Calculated properties

| Formula | Symmetry | Theory | Calculated E_gap [eV] |
|---|---|---|---|
| SrAu9Zn2 | I41/amd | r²SCAN | 0.00 |
| Cs2AcScSe4 | P2/m | HSE | 2.50 |
| CsMgSbS3 | P21/m | r2SCAN+rVV10 | 1.88 |
| Sc4AgZn2Ga | R-3m | r²SCAN | 0.00 |
| KLaGeSe4 | P21 | HSE | 2.52 |
| Rb4CaNp3O12 | Im-3m | HSE | 3.57 |
| Li2YPuS4 | P2/m | HSE | 1.80 |
| EuMgGe | Pnma | HSE | 0.00 |
| MnZr2S4 | C2/m | HSE | 0.00 |
| V5In | Cmmm | r²SCAN | 0.00 |
| AgCuPO4 | I-4 | HSE | 2.69 |
| C20H14N4O4 | P-1 | HSE | 2.23 |